DFT results

| crystal | symmetry | functional | rigidity modulus [GPa] | E [GPa] |
|---|---|---|---|---|
| Ag2SnTe3 | P-3m1 | r2SCAN+rVV10 | 6 | 16 |
| NbCr4C2N | R-3m | r2SCAN meta-GGA | 114 | 277 |
| Mg2SnS4 | I-42d | r2SCAN+rVV10 | 24 | 62 |
| Ba3Mn3Hg2As3 | P4/nmm | r2SCAN meta-GGA | 21 | 53 |
| Lu2Ta5V3Fe20 | I-4m2 | r2SCAN meta-GGA | 86 | 217 |
| AlRe4O12 | P21/c | r2SCAN meta-GGA | 98.5 | 247 |
| Ti6GaGe | Fm-3m | r2SCAN meta-GGA | 52 | 137 |
| CdSnMo2O6 | R3 | r2SCAN+U | 63 | 169 |